Calculated properties

When the Al_Pt^0 defect in Mo6PtAl (space group P-4m2, #115) (supercell size: 32 atoms, reference: pure elements) is calculated with OFR2 (remark: doubtful: it includes the strain energy of another functional's geometry), the E_form is -0.5 eV.

When the v_Te^0 defect (site 2 of 4) in TiMo3Te8 (space group Cm, #8) (supercell size: 24 atoms, reference: pure elements) is calculated with DFT-r2SCAN (remark: doubtful: it includes the strain energy of another functional's geometry), the E_form is 3.0 eV.

We ran DFT-PBEsol on the v_Y^0 defect (site 1 of 5) in ordered Y3In0.75Al0.25 (space group P4/mmm, #123) (supercell size: 32 atoms, reference: pure elements) and found that its E_form is 1.4 eV.

When the v_Se^0 defect (site 1 of 6) in Ge8SSe6Te (space group P1, #1) (supercell size: 32 atoms, reference: pure elements) is calculated with DFT-PBEsol (remark: doubtful), the E_form is 2.1 eV.

When a neutral Co vacancy (site 2 of 2) in MnCo3Al4 (space group P4/mmm) (32-atom cell, from the pure elements) is calculated with MACE-MPA-0 (machine-learned potential), the E_form is 1.2 eV.

We ran DFT-HSE06 on the Pt_i^0 defect in HfPtSi (space group P2_1/m, #11) (supercell size: 36 atoms, reference: pure elements) (remark: doubtful: it includes the strain energy of another functional's geometry) and found that its E_form is 3.8 eV.

We ran DFT-PBEsol on a neutral Se vacancy (next to 4 Zn) in CdZn3Se2Te2 (space group R3m) (32-atom cell, from the pure elements) and found that its E_form is 3.3 eV.

We ran DFT-PBEsol on a neutral Al vacancy in zinc-blende AlAs (space group F-43m) (54-atom cell, As-rich) (remark: doubtful) and found that its E_form is 3.1 eV.

When the v_Ta^0 defect in ZrTa2 (space group Fd-3m, #227) (in the tantalum-rich limit, using a cell of 24 atoms) is calculated with DFT-PBEsol, the E_form is 1.5 eV.

We ran DFT-HSE06 on the H_i^0 defect in Hf4Nb2Al3C3 (space group C2/c, #15) (supercell size: 24 atoms, reference: pure elements) (remark: doubtful: it includes the strain energy of another functional's geometry) and found that its E_form is -0.5 eV.

We ran r²SCAN+rVV10+SOC on a neutral Sc vacancy in Sc4Ru3Co (space group I4/mmm) (32-atom cell, from the pure elements) (remark: doubtful: it includes the strain energy of another functional's geometry) and found that its E_form is 5.3 eV.

We ran DFT-PBEsol on the v_Co^0 defect in CoPt6Ni5 (space group P4/mmm, #123) (supercell size: 48 atoms, reference: pure elements) and found that its E_form is 1.2 eV.

We ran DFT-HSE06 on the Ba_i^0 defect in BaPt2Ga2 (space group I4/mmm, #139) (supercell size: 25 atoms, reference: pure elements) (remark: doubtful: it includes the strain energy of another functional's geometry) and found that its E_form is 2.0 eV.

We ran DFT-HSE06 on the v_O^0 defect (next to 2 Bi) in Ba4FeBi3O12 (space group Im-3m, #229) (supercell size: 40 atoms, reference: pure elements) (remark: doubtful: it includes the strain energy of another functional's geometry) and found that its E_form is 1.7 eV.

We ran DFT-r2SCAN on a neutral vanadium-on-Ta antisite in TaVO5 (space group P4/nmm, #129) (supercell size: 28 atoms, reference: pure elements) (remark: doubtful: it includes the strain energy of another functional's geometry) and found that its E_form is 2.8 eV.

When the v_N^0 defect (next to 3 Mg and 3 Ta) in Mg5Ta3N8 (space group R-3m, #166) (supercell size: 32 atoms, reference: pure elements) is calculated with DFT-PBEsol, the E_form is 3.5 eV.